Calculated properties

[one-shot HSE06 on r²SCAN+rVV10 orbitals and geometries] slab model of the orthorhombic Pca21 ZrO2 (011) surface (free-standing, 12 cation layers), bulk polarization along c, pristine surfaces, named by the polarization of the unrelaxed slab (remark: not checked against measurements): energy of the crystal that it was cut from relative to the bulk monoclinic (P21/c) phase = 62.4 meV per cation
[r²SCAN on r²SCAN+rVV10 geometries] freestanding (110)-oriented cubic Fm-3m HfO2 thin film with a thickness of 8 cation layers, double-sided H2O adsorption, 3 per side per 36 Å² cell (remark: not checked against measurements): energy of the crystal that it was cut from relative to the bulk monoclinic (P21/c) phase = 233.2 meV per cation
[one-shot HSE06 on r²SCAN+rVV10 orbitals and geometries] unsupported (001) nanosheet comprising 4 cationic layers of t-Hf0.5Zr0.5O2 (P42/nmc), indexed on a 3.6 × 3.6 × 5.2 Å cell, Hf and Zr in alternate planes, in-plane lattice relaxed, with areas as cut, bare (remark: not checked against measurements): energy of the crystal that it was cut from relative to the bulk monoclinic (P21/c) phase = 125.5 meV per cation